Computed values

According to GGA-PBE, MoWO5 (space group Amm2, No. 38) has a ΔE_f of -2.0 eV atom⁻¹.